Q: What does r2SCAN give for AgMg5Se6 (#12)?
A: The reflectance at a wavelength of 450 nm is 17 %, the reflectance at a wavelength of 550 nm is 13 %, the reflectance at a wavelength of 633 nm is 11 % and the reflectance at a wavelength of 650 nm is 11 %.

Task: estimate the r2SCAN result for NaNbB4 (P6/mmm).
Answer: N(EF) 0.063 per eV per atom

Task: estimate the r2SCAN result for Ti3Fe2Ga (P4/mmm).
Answer: ΔHf -0.3 eV atom⁻¹

Q: What does r2SCAN give for Zr5Nb (#65)?
A: The mean Zr Bader volume is 21.7 Å3 and the mean Nb Bader volume is 25.5 Å3.

Q: What does r2SCAN give for LaAuAl4 (Cmcm)?
A: The mean La Bader volume is 22.6 Å3, the mean Au Bader volume is 34.8 Å3 and the mean Al Bader volume is 15.6 Å3.

Task: estimate the r2SCAN+U+rVV10 result for FrCoCl3 (#194).
Answer: Co-site μ_spin magnitude (incl. SOC) 2.66 μ_B

Q: What does r2SCAN give for BaMg4Zn2 (#65)?
A: The barium 5d density of states at the Fermi energy per eV per barium atom is 1.19 and the zinc 3d density of states at the Fermi energy per eV per zinc atom is 0.006.

Task: estimate the r2SCAN+rVV10 result for CsKEu2Bi2 (P4mm).
Answer: magnetisation μ0M 0.60 T